DFT results

Task: estimate the LDA result for a neutral Cu-on-Zr antisite in ZrCu4Zn (F-43m) (24-atom cell).
Answer: electronic density of states near the Fermi level (within about 0.4 eV) 0.441 states/eV per atom

Q: What does r²SCAN give for a neutral Pt-on-Al antisite (next to 6 Al, 6 Ni and 2 Pt) in PtNi₅Al₆ (Pmmm) (24-atom supercell)?
A: The electronic density of states near the Fermi level (within about 0.4 eV) is 0.455 states/eV per atom.

Q: What does HSE06 give for Ti₁₂ZnGa₃ (P4/mmm)?
A: The electronic density of states near the Fermi level (within about 0.4 eV) is 0.777 states/eV per atom.

Q: What does r²SCAN give for a neutral H interstitial in Zr2MoCu (Fm-3m) (32-atom cell)?
A: The electronic density of states near the Fermi level (within about 0.4 eV) is 0.681 states/eV per atom.

Task: estimate the LDA result for Al substituting for Ga in Zr2InGa2 (P4/mbm) (1 in 12).
Answer: electronic density of states near the Fermi level (within about 0.4 eV) 0.492 states/eV per atom

Q: What does HSE06 give for Y on the Ti site in cubic Ti₂C (x_Y = 12.5%)?
A: The electronic density of states near the Fermi level (within about 0.4 eV) is 0.407 states/eV per atom.

Task: estimate the optPBE-vdW result for a neutral Rh-on-Ir antisite in Mg3Ir2RhSn3 (P-62m) (27-atom cell).
Answer: electronic density of states near the Fermi level (within about 0.4 eV) 0.485 states/eV per atom

Q: What does PBEsol give for vanadium on the Mo site (8-fold site) in Ti₂Mo₃ (R-3m) (substituted fraction x = 1/21)?
A: The electronic density of states near the Fermi level (within about 0.4 eV) is 1.040 states/eV per atom, the spin polarisation in the vicinity of the Fermi level is -1.16 % and the largest on-site spin moment is 0.521 μ_B.